First-principles data

DFT-r2SCAN predicts that Sn on Si's site next to Te on Si's site in diamond cubic Si in Fd-3m (net spin 0 μB at charge +2 and 1 μB at charge +1) (remark: depends on the cell's size; such energies were too low in their lab check) has a vertical PL energy, conduction band electron captured by the defect at q = +2 of 0.32 eV, a vertical optical ionization energy, electron to the conduction band, initial charge state +1 of 0.37 eV, a vertical PL energy, valence band hole captured by the defect at q = +1 of 0.40 eV and a Franck-Condon photoionization energy for hole release from charge +2 of 0.46 eV.